formula, space group, method, "near-Fermi-level density of states (DOS, window half-width ≈ 0.4 eV) [states/eV per atom]"
cubic palladium diselenide (PdSe2), "Pa-3, no. 205", revTPSS, 0.565